First-principles data

Formula	Space group	Method	Calculated E<sub>gap</sub> [eV]
Rb2Pb2O3	I213	DFT-r2SCAN	2.15